First-principles data

Formula; Space group; Functional; Result; measured
orthorhombic ZnBe₃Se₄; Pmn2₁; r2SCAN+rVV10; "volumetric mass density 4.63 g cm⁻³; E_compound − E_competing phases 15 meV atom⁻¹; cohesion energy 3.92 eV per atom"; -
hexagonal Zr₅Sb₄; P6₃/mcm; PBEsol; "volumetric mass density 8.09 g cm⁻³; density of states at the Fermi energy 0.69 per eV per atom"; -
tetragonal MgPd₂Cd; P4/mmm; r2SCAN; "volumetric mass density 8.92 g cm⁻³; cohesion energy 3.34 eV per atom; density of states at the Fermi energy 0.24 per eV per atom"; -
vacancy-ordered double perovskite Rb₂TeI₆; P4/mnc; r2SCAN; "volumetric mass density 4.35 g cm⁻³; E_compound − E_competing phases -47 meV atom⁻¹; cohesion energy 2.15 eV per atom"; -
orthorhombic RbCu₂TaSe₄; Ama2; r2SCAN; "volumetric mass density 5.45 g cm⁻³; E_compound − E_competing phases -13 meV atom⁻¹"; -
NiMn4O8; R-3m; r2SCAN+rVV10; "volumetric mass density 4.74 g cm⁻³; E_compound − E_competing phases 87 meV atom⁻¹; cohesion energy 5.10 eV per atom"; -
tetragonal Cs₂MnF₅; P4/mmm; r2SCAN+U+rVV10; "volumetric mass density 4.11 g cm⁻³; E_compound − E_competing phases -21 meV atom⁻¹"; -
Li2NiAuO4; I4/mmm; r2SCAN+U; "volumetric mass density 7.45 g cm⁻³; density of states at the Fermi energy 0.277 per eV per atom"; -
Co6NiPd; P63/mmc; r2SCAN; "volumetric mass density 9.51 g cm⁻³; E_compound − E_competing phases 47 meV atom⁻¹; cohesion energy 4.61 eV per atom; density of states at the Fermi energy 0.56 per eV per atom"; -
tetragonal La₂O₂S; I4/mmm; PBE; "volumetric mass density 5.69 g cm⁻³; E_compound − E_competing phases 90 meV atom⁻¹; cohesion energy 6.62 eV per atom"; La2O2S (P-3m1): density = 5.87 g/cm³ (293 K)
hexagonal Tc₃Ni; P6₃/mmc; r2SCAN; "volumetric mass density 11.11 g cm⁻³; cohesion energy 5.98 eV per atom; density of states at the Fermi energy 0.52 per eV per atom"; -
tetragonal CrRuSbO₆; P4₂nm; r2SCAN; "volumetric mass density 6.39 g cm⁻³; E_compound − E_competing phases 2 meV atom⁻¹; cohesion energy 4.96 eV per atom"; -